r²SCAN+rVV10 predicts that one NH3 molecule in B-doped silica glass with B/Si = 4/15 (simulated as Si₃₀B₈O₇₂) (at one cell's bottleneck, in a ring of 7 Si, 1 B and 8 O atoms, centred 1.77 Å from the nearest atom of the undisturbed glass, closest contact H to O 2.14 Å, at the transition state) (remark: the glass is a bond-switching model; a lower path may be missing) has a harmonic wavenumber of the guest with the glass held still (7th highest mode) of 440 cm-1, a harmonic wavenumber of the guest with the glass held still (8th highest mode) of 370 cm-1, a harmonic wavenumber of the guest with the glass held still (9th highest mode) of 320 cm-1, a harmonic wavenumber of the guest with the glass held still (10th highest mode) of 250 cm-1 and a harmonic wavenumber of the guest with the glass held still (11th highest mode) of 180 cm-1.